Computed values

MgZnBr$_4$ (magnesium zinc bromide) (P2/m), at the lattice parameters of MgZnCl$_4$; PBE+D3(BJ); ⟨d$_{NN}$⟩: 2.564 angstrom; mean distance d$_{avg}$ of the 3 nearest atoms from the Br site: 2.569 angstrom
FeB-type titanium monosilicide (Pnma), +3% (001) biaxial strain, out-of-plane dimension fixed; GGA-PBEsol; ⟨d$_{NN}$⟩: 2.505 angstrom; minimum distance from Si to its nearest neighbors: 2.439 angstrom; distance from silicon to the furthest atom in its first coordination sphere: 2.780 angstrom
LaRh3 (R-3m), +2% uniaxial strain along [11-20], other dimensions held; GGA-PBEsol; ⟨d$_{NN}$⟩: 2.730 angstrom; minimum distance from Rh to its nearest neighbors: 2.594 angstrom; distance from rhodium to the furthest atom in its first coordination sphere: 2.740 angstrom
In$_2$AlP$_2$As (P$\bar{3}$m1), at the lattice parameters of In$_2$GaP$_2$As; LDA; ⟨d$_{NN}$⟩: 2.648 angstrom; mean distance d$_{avg}$ of the 6 nearest atoms from the Al site: 2.555 angstrom